First-principles data

Formula; Space group; Case; Method; Remark; Result
quartz (silica); P3₂21; gallium–phosphorus defect pair (GaSi–PSi), charge -1, spin 1/2, about C1 symmetry, nucleus: O with 1 Si at 1.61 Å and 1 P at 1.70 Å, 1.7 Å from the atom with the most spin; PBEsol on HSE06 geometries; this charge is never the stable one; "isotropic ¹⁷O hyperfine constant A_iso -150 MHz; b(¹⁷O) in A∥ = a + 2b -26.1 MHz; ¹⁷O nuclear quadrupole coupling e²Qq/h -5.57 MHz; N↑ − N↓ in the atom's Voronoi cell 0.172 electrons"
Si(100)-(2×1)-H with singly H-terminated dimer atoms; -; reaction Si-H* + MoOCl4 → Si-MoOCl3* + HCl (ligand exchange on a hydrogen-ended surface), 1.18 nm² cell; r2SCAN+rVV10; -; "ZPE contribution to the saddle-point energy relative to the separated reactants -0.07 eV; ZPE(separated products) − ZPE(separated reactants) -0.05 eV"